formula & space group & functional & result \\
\hline
La$_7$Co$_2$In$_3$ & Cmmm & r2SCAN+rVV10 & net magnetization 0.00 Bohr magnetons per atom \\
Ti$_2$WB$_2$(101) slab & P4/mbm & r2SCAN & specific surface energy 3.34 J/m2 \\
GaVO4 & I-4 & r2SCAN+rVV10 & net magnetization 0.00 Bohr magnetons per atom \\
trirutile NiTa$_2$O$_6$ & - & r2SCAN with the gap of HSE06, with independent particles & extinction coefficient k of the film at 248 nm 0.29; refractive index n of the film at 248 nm 2.80 \\